Calculated properties

| Compound | Theory | Remark | Minimum adatom–Ir distance at the TS of the lowest-barrier hop [Å] | Transition-state height above the clean surface's topmost atom, for the lowest-barrier hop [Å] | Bader charge at the saddle point of the lowest-barrier hop [e] | Unsigned Hirshfeld spin moment of the adatom in the transition state for the easiest hop [μB] |
|---|---|---|---|---|---|---|
| individual Ru adatom on Ir(111) at +1.5% (tensile) in-plane biaxial strain | r²SCAN+rVV10 | functionals disagree on its spin | 2.40 | 1.89 | 0.35 | 2.41 |